Simulation summary

formula  space group  theory  density of states within about 0.4 eV of the Fermi level [states/eV per atom]
SrMgZn2Ge2  P-3m1  AM05  0.204